First-principles data

We ran r2SCAN on HSE06 geometries on Fe at an interstitial site in 4H-carborundum (space group P6$_3$mc, no. 186) (4H polytype, charge +1, spin 3/2, about C3v symmetry, nucleus: C with 4 Si at 1.86 to 2.01 Å and 1 Fe at 2.09 Å, 2.09 Å from the atom with the most spin, mean of 3 alike) (remark: in a test radical the isotropic part was over 25% off the all-electron value) and found that its isotropic HFCC for ¹³C is 6.56 MHz and its axial component b of the carbon-13 hyperfine tensor (A∥ = a + 2b) is 1.44 MHz.